Calculated properties

Pd5Te [C2/m], (110) surface, 9.2 Å film by HSE (remark: doubtful: it includes the strain energy of another functional's geometry) => specific surface energy 1.0 J m-2
Cl1 H1 Ni1 O1 [Cm, no. 8] by HSE => theoretical largest energy gap near the Fermi level 4.393 eV, theoretical gap between the highest occupied and lowest unoccupied levels 4.393 eV, highest spin magnetic moment among all atomic sites 1.710 μB
cubic BAs (110) surface, 6.8 Å film by HSE06@PBE => conduction band minimum below the vacuum level 4.4 eV
Co1 Cu2 Ni1 [P3m1, no. 156] by WC => average DOS within approximately ±0.4 eV of the Fermi level 0.872 states/eV per atom, spin polarization P close to the Fermi level -56.20 %, highest spin magnetic moment among all atomic sites 1.642 μB